Calculated properties

Crystal  Case  Method  Remark  Result
pristine Co(0001)  MoCl5 adsorbed on a full inhibitor layer of butanal (bound by butanal → C4H7O* + ½ H2; 6.1 per nm²), slab cell with a surface area of 1.47 nm²  transition-state theory on optB88-vdW//r2SCAN+rVV10  not checked against measurements; the adsorbed precursor is ionized, so this holds only at about one per cell; with estimated vibrations  E_a(molecular desorption, 400 °C) in the Arrhenius rate law 0.93 eV; log10 of the rate constant for non-dissociative desorption in s⁻¹ at 250 °C 7.9; log10 of the rate constant for non-dissociative desorption in s⁻¹ at 400 °C 9.9; log10 of the rate constant for non-dissociative desorption in s⁻¹ at 550 °C 11.1
amorphous MoO3 with 4.1 OH per nm² (a model of molybdenum's native oxide), carrying the product of O-H* + Ru(tmm)(CO)3 → O-Ru(CO)3(tmm·H)*  reaction Ru(CO)3(tmm·H)* + H2 → RuH(CO)3(tmm·H)* + H* (with that H on an atom that held the fragment), at a gas pressure of 10 Pa, in a 1.46 nm² simulation cell  transition-state theory on HSE06-D3(BJ)//r2SCAN+rVV10  not checked against measurements; a lower path may exist; its electronic state is in doubt; one patch of a glass that a learned potential made; the path was followed in a higher electronic state; the product can fall back, so it assumes a further step that takes 1 s; with estimated vibrations  log10(r_net / s⁻¹) per site at 150 °C, competing reactions neglected -16.9; log10(r_net / s⁻¹) per site at 250 °C, competing reactions neglected -15.6; log10(r_net / s⁻¹) per site at 350 °C, competing reactions neglected -14.9; log10(r_net / s⁻¹) per site at 450 °C, competing reactions neglected -14.4
pristine W(110)  reaction TaCl5 → TaCl4* + Cl* at a full inhibitor layer of butanethiol (bound by BuSH → C4H9S* + ½ H2; 6.1 per nm²), less one molecule per cell,, slab cell with a surface area of 1.48 nm²  optB88-vdW//r2SCAN+rVV10  not checked against measurements; the inhibitors move aside, over an unknown barrier; the reference layer relaxed to a lower form  reaction energy from the separated reactants to the adsorbed products -0.84 eV
a-Si₃N₄ surface bearing 4.3 NH₂ groups and 4.3 NH groups per nm²  triisobutylaluminium adsorbed, slab cell with a surface area of 2.33 nm²  r2SCAN+rVV10  one patch of a glass that a learned potential made; the slab has a lower form  nearest-neighbour distance from the molecule's Al to surface N 2.02 angstrom; net Bader charge of the adsorbed molecule -0.02 e
pristine (100) surface of TiN  bis(ethylcyclopentadienyl)ruthenium adsorbed on a full inhibitor layer of iodoethane (bound by EtI → C2H5* + I*; 1.7 per nm²), slab cell with a surface area of 1.78 nm²  transition-state theory on rev-vdW-DF2//r2SCAN+rVV10  not checked against measurements; with estimated vibrations  E_a(molecular desorption, 250 °C) in the Arrhenius rate law 1.48 eV; log10 of the rate constant for non-dissociative desorption in s⁻¹ at 150 °C 0.2; log10 of the rate constant for non-dissociative desorption in s⁻¹ at 250 °C 3.6; log10 of the rate constant for non-dissociative desorption in s⁻¹ at 350 °C 5.9
surface-hydroxylated (1̄11)-oriented monoclinic HfO₂ carrying 2.3 terminally bound and 2.3 bridged OH per nm²  reaction O-H* + Ru(EtCp)2 → O-Ru(EtCp)* + EtCpH (Ru(EtCp)2 = bis(ethylcyclopentadienyl)ruthenium) at a full inhibitor layer of (dimethylamino)trimethylsilane (bound by SiMe3(NMe2) + H* → SiC3H9* + C2H7N; 3.1 per nm²), slab cell with a surface area of 1.31 nm²  r2SCAN+rVV10  not checked against measurements; from a constrained structure, not a true saddle  ΔE_TS (vs. separated reactants) 5.57 eV; change in transition-state energy due to the inhibitor (inhibited − uninhibited, most favorable site on each) 4.65 eV
bare Ru(10-10)  reaction Ru(EtCp)2 → C14H17Ru* + H* (by C-H scission; Ru(EtCp)2 = bis(ethylcyclopentadienyl)ruthenium) at a full inhibitor layer of (dimethylamino)trimethylsilane (bound by SiMe3(NMe2) → SiC5H14N* + ½ H2; 2.2 per nm²), 0.92 nm² cell, gas at 10 Pa  transition-state theory on r2SCAN+rVV10  not checked against measurements; r2SCAN+rVV10's magnetism here may be an artefact; with estimated vibrations  log10 of the reverse rate constant in s⁻¹ at 250 °C 6.0; log10 of the reactive sticking probability at 250 °C -0.2
amorphous SiO₂ film surface with an areal OH density of 4.1/nm²  dicarbonyl(cyclopentadienyl)(ethyl)ruthenium adsorbed on a full inhibitor layer of bis(dimethylamino)dimethylsilane (bound by SiMe2(NMe2)2 + H* → SiC4H12N* + C2H7N; 2.1 per nm²), at a gas pressure of 10 Pa, in a 1.45 nm² simulation cell  transition-state theory on r2SCAN+rVV10  not checked against measurements; one patch of a glass that a learned potential made; the slab has a lower form; with estimated vibrations  log₁₀ of the equilibrium fractional surface coverage of the undissociated molecule at 250 °C, reactions excluded -7.4
amorphous Al₂O₃ film surface with an areal OH density of 7.2/nm²  reaction SiH3Cl → SiH3* + Cl* (with one of the surface's OH pulled off it and onto the Si in the product's settled form, so that the unit has no bond to the surface), at a gas pressure of 10 Pa, in a 1.11 nm² simulation cell  transition-state theory on optB88-vdW//r2SCAN+rVV10  r2SCAN+rVV10 missed its lab check on sticking probabilities; a lower path may exist; includes a surface proton's move; one patch of a glass that a learned potential made; the slab has a lower form; with estimated vibrations  log10 k_fwd (k_fwd in s⁻¹, adsorbed reactant) at 250 °C 0.5
amorphous RuO₂ film on Ru(0001) bearing 3.8 OH/nm² (model of the native oxide on Ru)  reaction hexyne → C6H9* + H* (by C-H scission; hexyne = 3-hexyne), slab cell with a surface area of 1.57 nm²  optB88-vdW//r2SCAN+rVV10  r2SCAN+rVV10 missed its lab check on barriers; its electronic state is in doubt; one patch of a glass that a learned potential made  activation barrier from the adsorbed state 1.24 eV; ΔE_TS (vs. separated reactants) 0.01 eV
amorphous TiO₂ film surface with an areal OH density of 4.1/nm²  TiCl4 adsorbed on a full inhibitor layer of (dimethylamino)trimethylsilane (bound by SiMe3(NMe2) + H* → SiC3H9* + C2H7N; 3.4 per nm²), less one molecule per cell,, at a gas pressure of 10 Pa, in a 1.46 nm² simulation cell  transition-state theory on rev-vdW-DF2//r2SCAN+rVV10  not checked against measurements; it binds more strongly between the inhibitors; one patch of a glass that a learned potential made; rates may be too high at low temperature; with estimated vibrations  log₁₀ of the equilibrium fractional surface coverage of the undissociated molecule at 250 °C, reactions excluded -7.2
hydroxylated wurtzite ZnO(0001), with 5.6 bridging OH per nm²  reaction Ru(EtCp)2 → Ru(EtCp)* + EtCp* (Ru(EtCp)2 = bis(ethylcyclopentadienyl)ruthenium) at a full inhibitor layer of aniline (bound by aniline + OH* → C6H6N* + H2O; 4.9 per nm²), less one molecule per cell,, 1.44 nm² cell, gas at 10 Pa  transition-state theory on rev-vdW-DF2//r2SCAN+rVV10  not checked against measurements; a structure isn't fully relaxed; a surface atom is drawn up, over an unknown barrier; from a constrained structure, not a true saddle; the polar slab has an unscreened field; with estimated vibrations  log10 k_fwd (k_fwd in s⁻¹, adsorbed reactant) at 250 °C -70.3
bare Cu(100)  reaction Ru(EtCp)2 → C14H17Ru* + H* (by C-H scission; Ru(EtCp)2 = bis(ethylcyclopentadienyl)ruthenium), 1.01 nm² cell, gas at 10 Pa  transition-state theory on r2SCAN+rVV10  this method missed its lab check on sticking probabilities  log10 of the reverse rate constant in s⁻¹ at 250 °C 2.8; log10 of the reactive sticking probability at 250 °C -2.3
bare Ta(110)  tetrakis(dimethylamido)hafnium adsorbed, 1.23 nm² cell  r2SCAN+rVV10  -  nearest-neighbour distance from the molecule's Hf to surface Ta 3.02 angstrom; nearest-neighbour distance from the molecule's N to surface Ta 2.27 angstrom; Δd_max(Hf–N)/d_0 upon adsorption 7 %; net Bader charge of the adsorbed molecule -0.62 e
amorphous InGaZnO4 with 6.9 OH per nm²  reaction Mo(PhEt)2 → Mo(PhEt)* + PhEt (Mo(PhEt)2 = bis(ethylbenzene)molybdenum), 1.16 nm² cell  r2SCAN+rVV10  this method missed its lab check on barriers; a lower path may exist; an electron probably moves on adsorption; crowded by its periodic images; one patch of a glass that a learned potential made; the slab has a lower form  activation barrier from the adsorbed state 1.47 eV
wurtzite-structure (B4) CoO(0001) with 5.7 bridging OH per nm², standing in for the native oxide of cobalt  tetrakis(dimethylamido)hafnium adsorbed on a full inhibitor layer of bis(dimethylamino)dimethylsilane (bound by SiMe2(NMe2)2 + H* → SiC4H12N* + C2H7N; 2.8 per nm²), slab cell with a surface area of 1.40 nm²  optB88-vdW//r2SCAN+rVV10  not checked against measurements; this method nearly closes the oxide's gap  E_ads of the molecule (negative = bound) -0.86 eV